Benchmark for TlF (Pbcm)

Formation energy. In the lab it is -325.5 kJ/mol, or -1.687 eV/atom (formation enthalpy, rhomb, 298 K) and -327 kJ/mol, or -1.69 eV/atom (formation enthalpy, orthorhombic, 298 K). Calculations give -1.748 eV/atom with hybrid DFT (HSE06), -1.729 eV/atom with DFT (PBE), -1.889 eV/atom with r2SCAN+rVV10, -1.771 eV/atom with PBE0, -1.712 eV/atom with vdW-DF-cx and -1.793 eV/atom with rev-vdW-DF2.

Bulk modulus. In the lab it is 19.1 GPa. Calculations give 23 GPa with r2SCAN+rVV10.